{"compound": "an O vacancy with added F near the interface of amorphous HfO2 on amorphous InGa3Zn2O8", "system": "6.3 Å into the amorphous InGa3Zn2O8 from interface 1", "method": "r2SCAN", "remark": "one site in one model; shallow levels aren't counted; includes a wider rearrangement of the stack", "q for E_VBM ≤ EF ≤ E_CBM in a-InGa3Zn2O8 [e]": 1}
{"compound": "interstitial-type H defect near the boundary of non-crystalline Al2O3 on non-crystalline InGa3Zn2O8", "system": "depth of 1.3 Å in amorphous InGa3Zn2O8 from interface 2, 1 O neighbor(s) in charge state +1, 1 Ga and 1 In neighbor(s) in charge state -1", "method": "HISS", "remark": "one site in one model; shallow levels aren't counted", "q for E_VBM ≤ EF ≤ E_CBM in a-InGa3Zn2O8 [e]": 1}